Pb3Au2Zn2P4 (space group P-3m1)
functional: rSCAN
electronic DOS in a window of about ±0.4 eV centered on the Fermi energy: 0.182 states/eV per atom

tetragonal Co₁₀Mn₈NiPd (space group I4/mmm, no. 139), -2.4% biaxial strain in the (001) plane
functional: DFT-PBEsol
electronic DOS in a window of about ±0.4 eV centered on the Fermi energy: 1.153 states/eV per atom
spin polarization near the Fermi level: 26.19 %
maximum atom-resolved spin moment: 2.654 μB
strain energy: 10.02 meV atom⁻¹
⟨σ∥⟩ (tension positive): -5.855 GPa

Mg6MnAs2 (space group P-62m), P-62m order with 42% unlike pairs
functional: DFT-PBEsol
remark: not the ground state
electronic DOS in a window of about ±0.4 eV centered on the Fermi energy: 0.480 states/eV per atom
spin polarization near the Fermi level: -25.45 %
maximum atom-resolved spin moment: 3.367 μB
E − E(P6̄2m order, 50% unlike pairs): 13.71 meV atom⁻¹

In5AlN4Sb2 (space group Pmm2)
functional: DFT-r2SCAN
electronic DOS in a window of about ±0.4 eV centered on the Fermi energy: 0.189 states/eV per atom

rhombohedral MnPd₇ (space group R3̄m, no. 166)
functional: OFR2
electronic DOS in a window of about ±0.4 eV centered on the Fermi energy: 1.218 states/eV per atom
maximum atom-resolved spin moment: 4.062 μB

4Hc-Se₂Ta (space group P6₃mc, no. 186), +1% biaxial strain in the (0001) plane
functional: rev-vdW-DF2
electronic DOS in a window of about ±0.4 eV centered on the Fermi energy: 0.686 states/eV per atom
strain energy: 2.778 meV atom⁻¹
⟨σ∥⟩ (tension positive): 1.938 GPa

triclinic ClISc (space group P1̄, no. 2)
functional: DFT (LDA)
remark: doubtful: a label or description may not fit the structure that was computed
electronic DOS in a window of about ±0.4 eV centered on the Fermi energy: 0.765 states/eV per atom

monoclinic HfN₅Sc₅ (space group C2/m, no. 12), at 3 GPa
functional: DFT-PBEsol
electronic DOS in a window of about ±0.4 eV centered on the Fermi energy: 0.275 states/eV per atom